cubic YB12 (yttrium dodecaboride) (Fm-3m) / r²SCAN-L / formation energy from the elements: -0.26 eV per atom
monoclinic Hf4Ni3Au (Pm) / HISS / volume: 17.0 A^3/atom